## C12H24N2Te2 (#2)
rVV10 results
computed band gap: 0.87 eV